α-cristobalite SiO2(101) with 4.9 single silanols per nm², etch step (*CH2)SiF2(CH3) + HF(g) → *CH3 + SiF3(CH3)(g) (HF breaking the last Si-C back bond), 1.63 nm² cell / transition-state theory on HSE06-D3(BJ)//r2SCAN+rVV10 with a ωB97M-V cluster correction (remark: r2SCAN+rVV10 missed its lab check on barriers) / log10 of the rate of crossing the barrier in s⁻¹ (from the gas at 1 Torr, per free site, 25 °C): -20.3 / log10 of the rate of crossing the barrier in s⁻¹ (from the gas at 1 Torr, per free site, 250 °C): -10.4 / log10 of the rate of crossing the barrier in s⁻¹ (from the gas at 1 Torr, per free site, 600 °C): -5.1 / log10 of the rate constant of crossing the barrier in s⁻¹ (from the adsorbed state, 25 °C): -19.9 / log10 of the rate constant of crossing the barrier in s⁻¹ (from the adsorbed state, 250 °C): -6.0 / log10 of the rate constant of crossing the barrier in s⁻¹ (from the adsorbed state, 600 °C): 1.4
(111) surface of silicon with one H atop every top-layer Si atom, etch step (*Si)SiHF2 + HF(g) → *SiH + SiHF3(g) (HF breaking the last Si-Si back bond), periodic surface cell, 1.15 nm² in area / transition-state theory on RPBE//r2SCAN+rVV10 (remark: r2SCAN+rVV10 missed its lab check on barriers) / log10 of the rate of crossing the barrier in s⁻¹ (from the gas at 1 Torr, per free site, 25 °C): -21.3 / log10 of the rate of crossing the barrier in s⁻¹ (from the gas at 1 Torr, per free site, 250 °C): -11.1 / log10 of the rate of crossing the barrier in s⁻¹ (from the gas at 1 Torr, per free site, 600 °C): -5.6